DFT results

Task: estimate the r2SCAN with HSE06 band edges result for nitrogen incorporated on the oxygen sublattice in cubic La2O3.
Answer: charge-state transition level (2+/3+) referenced to the VBM 1.03 eV, charge-state transition level (2+/3+) under the CBM 3.90 eV, charge-state transition level (1-/0) referenced to the VBM 2.19 eV and charge-state transition level (1-/0) under the CBM 2.73 eV

Task: estimate the DD-RSH-CAM result for a tellurium antisite on the zinc site in Zn4TeSe3 (R3m, #160) (site at 0 0 0.49, multiplicity 3, Wyckoff letter a) (remark: further charges may be stable).
Answer: charge-state transition level (0/1+) referenced to the VBM 0.24 eV, charge-state transition level (0/1+) under the CBM 1.76 eV, charge-state transition level (1-/0) referenced to the VBM 1.40 eV, charge-state transition level (1-/0) under the CBM 0.60 eV, charge-state transition level (2-/1-) referenced to the VBM 1.65 eV and charge-state transition level (2-/1-) under the CBM 0.35 eV

Q: What does hybrid DFT (HSE06) give for Mg vacancy in Na2Mg2NiH6 (Pnma)?
A: The charge-state transition level (1-/0) referenced to the VBM is 0.31 eV, the charge-state transition level (1-/0) under the CBM is 2.29 eV, the charge-state transition level (2-/1-) referenced to the VBM is 1.30 eV and the charge-state transition level (2-/1-) under the CBM is 1.30 eV.

Task: estimate the hybrid DFT (HSE06) result for a platinum vacancy in Rb2Pt3S4 (Fmmm, #69) (on the 8e position, fractional coordinates 0.25, 0.25, 0).
Answer: charge-state transition level (0/2+) referenced to the VBM 0.21 eV, charge-state transition level (0/2+) under the CBM 2.15 eV, charge-state transition level (1-/0) referenced to the VBM 0.47 eV, charge-state transition level (1-/0) under the CBM 1.90 eV, charge-state transition level (2-/1-) referenced to the VBM 0.98 eV and charge-state transition level (2-/1-) under the CBM 1.39 eV

Task: estimate the r2SCAN+rVV10 with HSE06 band edges result for a copper interstitial in KCuS (Pnma, #62).
Answer: charge-state transition level (0/1+) referenced to the VBM 2.11 eV, charge-state transition level (0/1+) under the CBM 0.83 eV, charge-state transition level (1-/0) referenced to the VBM 2.40 eV and charge-state transition level (1-/0) under the CBM 0.54 eV

Q: What does hybrid DFT (HSE06) give for aluminum incorporated on the magnesium sublattice in MgCd4Se5 (I-4, #82)?
A: The charge-state transition level (0/1+) referenced to the VBM is 1.92 eV and the charge-state transition level (0/1+) under the CBM is 0.02 eV.

Q: What does r2SCAN with HSE06 band edges give for interstitial O in wolframite-type MgWO4 (P2/c)?
A: The charge-state transition level (1+/2+) referenced to the VBM is 0.84 eV, the charge-state transition level (1+/2+) under the CBM is 4.00 eV, the charge-state transition level (0/1+) referenced to the VBM is 1.47 eV, the charge-state transition level (0/1+) under the CBM is 3.37 eV, the charge-state transition level (2-/0) referenced to the VBM is 3.40 eV and the charge-state transition level (2-/0) under the CBM is 1.45 eV.

Q: What does DD-RSH-CAM give for a tellurium interstitial in Mg3TeSe2 (Cc, #9)?
A: The charge-state transition level (0/2+) referenced to the VBM is 1.43 eV, the charge-state transition level (0/2+) under the CBM is 2.61 eV, the charge-state transition level (2-/0) referenced to the VBM is 3.37 eV and the charge-state transition level (2-/0) under the CBM is 0.67 eV.

Q: What does DD-RSH-CAM give for an arsenic vacancy in ZnGaAsS (R3m, #160) (remark: further charges may be stable)?
A: The charge-state transition level (2-/1-) referenced to the VBM is 2.03 eV, the charge-state transition level (2-/1-) under the CBM is 0.16 eV, the charge-state transition level (3-/2-) referenced to the VBM is 2.10 eV and the charge-state transition level (3-/2-) under the CBM is 0.09 eV.

Q: What does r2SCAN with HSE06 band edges give for oxygen incorporated on the nitrogen sublattice in AlN (F-43m, #216)?
A: The charge-state transition level (0/1+) referenced to the VBM is 4.47 eV and the charge-state transition level (0/1+) under the CBM is 0.08 eV.

Q: What does r2SCAN with HSE06 band edges give for a zirconium antisite on the magnesium site in MgZrN2 (R-3m, #166)?
A: The charge-state transition level (1+/2+) referenced to the VBM is 2.03 eV, the charge-state transition level (1+/2+) under the CBM is 0.01 eV and the charge-state transition level (0/1+) under the CBM is 0.00 eV.

Q: What does r2SCAN with HSE06 band edges give for fluorine incorporated on the oxygen sublattice in LaAgOS (P4/nmm, #129) (remark: The perfect crystal gains by a distortion that a defect or a carrier set off in another calculation, so it is probably unstable at 0 K, and these numbers are for the undistorted form)?
A: The charge-state transition level (0/1+) referenced to the VBM is 2.37 eV and the charge-state transition level (0/1+) under the CBM is 0.01 eV.

Q: What does hybrid DFT (HSE06) give for N on O's site in CsBa2Ta3O10 (P4/mmm) (site 2e at 0 0.5 0.5) (remark: further charges may be stable)?
A: The charge-state transition level (1-/0) referenced to the VBM is 1.40 eV and the charge-state transition level (1-/0) under the CBM is 1.98 eV.

Q: What does DD-RSH-CAM give for an oxygen vacancy in CaFe2O4-type SrIn2O4 (Wyckoff site 4c, atomic coordinates 0.48, 0.25, 0.28) (remark: further charges may be stable)?
A: The charge-state transition level (1+/2+) referenced to the VBM is 3.36 eV, the charge-state transition level (1+/2+) under the CBM is 1.24 eV, the charge-state transition level (0/1+) referenced to the VBM is 3.59 eV and the charge-state transition level (0/1+) under the CBM is 1.00 eV.

Q: What does hybrid DFT (HSE06) give for iron incorporated on the silicon sublattice in benitoite-type BaSi4O9 (2c position, (x, y, z) = (1/3, 2/3, 0))?
A: The charge-state transition level (0/1+) referenced to the VBM is 0.63 eV, the charge-state transition level (0/1+) under the CBM is 5.56 eV, the charge-state transition level (1-/0) referenced to the VBM is 1.39 eV, the charge-state transition level (1-/0) under the CBM is 4.80 eV, the charge-state transition level (2-/1-) referenced to the VBM is 5.29 eV and the charge-state transition level (2-/1-) under the CBM is 0.89 eV.

Task: estimate the hybrid DFT (HSE06) result for a chlorine interstitial in AgBiSCl2 (Cmcm, #63).
Answer: charge-state transition level (1-/1+) referenced to the VBM 0.86 eV and charge-state transition level (1-/1+) under the CBM 1.10 eV